Computed values

crystal & space group & case & functional & calculated band gap [eV] \\
\hline
tetragonal BeHg$_3$S$_4$ & I-42m & ε$_{biax}$ = +0.5% in the (001) plane & HISS & 1.86 \\